Simulation summary

Compound & Symmetry & Method & Remark & Result \\
\hline
RbPbGeO3F & P-6m2 & DFT-PBEsol & - & hole mass (harmonic mean over directions) 0.728 m_e \\
C14H12F4I2N2 & P21/c & r²SCAN+D3(BJ) & doubtful & mean electron effective mass 2.71 electron masses \\